DFT results

We ran HSE06-D3//r2SCAN+rVV10 on atomic Cl adsorbed on α-cristobalite SiO2(101) with 4.9 OCH3 per nm² (surface concentration 0.61E14 cm-2) (remark: not checked against measurements; at best metastable, as a reacted form is lower in r2SCAN+rVV10) and found that its adsorption energy, defined as E(adsorbate/surface) − E(surface) − E(free adsorbate) is -0.56 eV and its adsorption energy E_ads, with ½ E(Cl2) as the adsorbate reference is 0.76 eV. When the arsenic–yttrium neutral-atom pair in isolation (spin-polarized (unrestricted), lowest state found) is calculated with scalar-relativistic r2SCAN, the difference between the numbers of majority- and minority-spin electrons at 1.3 Å is 2, the difference between the numbers of majority- and minority-spin electrons at 1.4 Å is 2, the difference between the numbers of majority- and minority-spin electrons at 1.5 Å is 2, the difference between the numbers of majority- and minority-spin electrons at 1.6 Å is 2, the difference between the numbers of majority- and minority-spin electrons at 1.8 Å is 2 and the difference between the numbers of majority- and minority-spin electrons at 2 Å is 0.00. When the gas-phase reaction As(NiPr2)3 → As(NHiPr)(NiPr2)2 + propene is calculated with r2SCAN-D4//PBE0-D3(BJ) (remark: not checked against measurements), the ΔH^‡(298 K), single step is 247.9 kJ mol⁻¹. We ran DFT (r2SCAN) on Cu (Fm-3m) (in shear on (111) along [11-2], other stresses relaxed) and found that its separation of the neighboring copper atoms pulled apart most when sheared to 14% strain is 2.678 angstrom, its separation of the neighboring copper atoms pulled apart most when sheared to 15.8% strain is 2.698 angstrom and its separation of the neighboring copper atoms pulled apart most when sheared to 17.5% strain is 2.717 angstrom. When the fluorite CoSi2 Σ11 (113)[1-10] symmetric tilt boundary with Ti replacing Si (1.07 solutes per nm² of boundary) is calculated with PBEsol + Landauer transport (remark: the same calculation in r2SCAN missed its lab check on pure metals' clean boundaries; may not be converged), the impurity-induced excess boundary resistance (resistance × area) is 0.28 fΩ m², the area-normalized resistance is 2.15 fΩ m², the mean probability of electron backscattering at the interface is 63.6 % and the Landauer conductance divided by cross-sectional area is 0.2954 ×10¹⁵ S/m². When a surface Ni atom (bonded to 4 Si, and to 2 C of the adsorbate; 0.2 Å above the adsorbate-free surface's top heavy atom) beside intact adsorbed benzene on NiSi(010) (clean surface, Pnma indexing, b = shortest axis) (areal coverage of 0.89 per square nanometer) is calculated with PBEsol ΔSCF on r2SCAN+rVV10 geometries (remark: its lab check passed, but had no case like this; the thin slab distorts; the surface is metastable, as it has a lower form), the binding energy offset of the nickel 2p3/2 photoemission peak from the substrate's own peak is -0.53 eV. We ran DFT (r2SCAN) on interstitial Si (Si_i) in zinc-blende SiC (ground-state structure at each charge state q) (remark: not checked against measurements) and found that its relaxation volume for q = +3, E_F at the VBM is 9.4 Å³, its relaxation volume at charge +3, Fermi level at the bottom of the conduction band is 8.0 Å³, its slope of defect formation energy vs. (001) biaxial tensile strain, charge state +3, Fermi level at VBM is -179 meV/%, its strain derivative of the defect formation energy for uniaxial stress along [110] (tensile strain positive), charge state +3, E_F at the VBM, minimum over defect orientations is -100 meV/% and its max. dE_f/dε over orientations (uniaxial stress ∥ [110], tensile ε > 0, q = +3, E_F = E_VBM) is -90 meV/%. We ran rev-vdW-DF2 on an ordered monolayer of the alcohol C8H18O (R-OH → RO* + H*, R = octyl, H* on a surface anion) on pristine (001) facet of monoclinic-phase HfO2 (3.79 molecules/nm², 1 per cell) (remark: this kind of calculation missed its lab check; such changes were mostly too negative) and found that its ΔWF upon coating (vacuum-level offset, band bending not included) is -1.42 eV.